Simulation summary

[PBEsol] Cd9Hg6Te2Se13 [Cm, #8], close pair: calculated E_LUMO − E_HOMO = 0.000 eV